formula  system  method  remark  result
(001)-oriented polar orthorhombic Hf0.5Zr0.5O2 (space group Pca2_1) between short-circuited tantalum-terminated TaN(111) electrodes  8 cation planes thick, ordered alloy, rock-salt TaN strained to fit the film, abrupt single-domain model, polarization counted from cubic fluorite, with 1/2 O removed and 1/2 N added for each outermost cation at its top interface, polarized away from the top interface, at the interface that the polarization points away from  r2SCAN+rVV10  not checked against measurements; an electrode reconstructed  height of the first electrode layer above the film's outermost cations 2.86 Å; intralayer buckling of the electrode's 1st layer 0.31 Å; Bader charge per unit area of the electrode half nearer the interface 5.27 e/nm²; average atoms-in-molecules (AIM) charge q(N) of the film's outermost nitrogen -1.70 e; average atoms-in-molecules (AIM) charge q(O) of the film's outermost oxygen -1.32 e; maximum height of the film's N atoms above its outermost cation plane 1.57 Å
a shorted capacitor of polar (Pca21) Hf0.5Zr0.5O2 (001) between Si-ended CoSi2(001) electrodes  8 cation planes thick, ordered alloy, fluorite-type CoSi2 strained to fit the film, abrupt single-domain model, polarization counted from cubic fluorite, with 1/2 H added for each outermost cation at its top interface, polarized toward the top interface, at the interface that the polarization points away from  r2SCAN+rVV10  not checked against measurements; the electrode is strained by up to 5.1%  height of the first electrode layer above the film's outermost cations 2.83 Å; intralayer buckling of the electrode's 1st layer 0.11 Å; Bader charge per unit area of the electrode half nearer the interface 3.91 e/nm²; average atoms-in-molecules (AIM) charge q(O) of the film's outermost oxygen -1.50 e; maximum height of the film's O atoms above its outermost cation plane 1.21 Å
(001)-oriented polar orthorhombic Hf0.5Zr0.5O2 (space group Pca2_1) between short-circuited nitrogen-terminated TiN(111) electrodes  8 cation planes thick, ordered alloy, rock-salt TiN strained to fit the film, abrupt single-domain model, polarization counted from cubic fluorite, with 1 O removed for each outermost cation at its top interface, polarized toward the top interface, at the interface that the polarization points away from  r2SCAN+rVV10  not checked against measurements; an electrode reconstructed  height of the first electrode layer above the film's outermost cations 3.54 Å; intralayer buckling of the electrode's 1st layer 0.25 Å; Bader charge per unit area of the electrode half nearer the interface 1.63 e/nm²; average atoms-in-molecules (AIM) charge q(O) of the film's outermost oxygen -1.28 e; maximum height of the film's O atoms above its outermost cation plane 1.24 Å
zero-bias junction of w-Al0.67Sc0.33N(0001) with Ti-terminated TiN(111) on both sides  8 cation planes thick, ordered alloy with zigzag chains of the rarer cation, rock-salt TiN strained to fit the film, abrupt single-domain model, with Sc in place of all the outermost cations at its top interface, polarized away from the top interface, at the interface that the polarization points toward  r2SCAN+rVV10  not checked against measurements; the electrode is strained by up to 5.6%  height of the first electrode layer above the film's outermost cations 2.61 Å; intralayer buckling of the electrode's 1st layer 0.20 Å; Bader charge per unit area of the electrode half nearer the interface -0.04 e/nm²; average atoms-in-molecules (AIM) charge q(N) of the film's outermost nitrogen -2.23 e; maximum height of the film's N atoms above its outermost cation plane -0.54 Å